First-principles data

rVV10 run on Pt5Se6Te4 (space group P3m1), +1.5% uniaxial strain along [11-20] finished: lowest q = 0 optical phonon frequency ν_opt (minus sign if imaginary) = 20.02 cm^-1
DFT-HSE06 run on AlPtZr (space group P-62m, hexagonal) finished: lowest q = 0 optical phonon frequency ν_opt (minus sign if imaginary) = 105.3 cm^-1